Calculated properties

As₂BaBeSr [#8] by HSEsol -> energy of mixing from Sr2BeAs2 and Ba2BeAs2 in the Cmc21 structure 9.977 meV/atom
As₄Ba₃Be₂Sr [#8] by WC (remark: doubtful: it includes the strain energy of another functional's geometry) -> energy of mixing from Sr2BeAs2 and Ba2BeAs2 in the Cmc21 structure 7.721 meV/atom